DFT results

Formula & Symmetry & Method & Atomic volume [A^3/atom] \\
\hline
C$_{3}$GeNb$_{3}$Sn & Amm2 & DFT-r2SCAN & 17 \\